DFT results

monoclinic Nb3ZrCN3 [Pm, #6], (001)-plane biaxial strain: +2.4% by PBE => electronic DOS in a window of about ±0.2 eV centered on the Fermi energy 0.439 states/eV per atom
tetragonal Sr2CuO2Br2 [I4/mmm, #139], (100)-plane biaxial strain: +1.2% by PBE+D4 => electronic DOS in a window of about ±0.2 eV centered on the Fermi energy 0.135 states/eV per atom, elastic strain energy 1.393 meV/atom, mean in-plane stress σ_∥ (positive = tensile) 0.918 GPa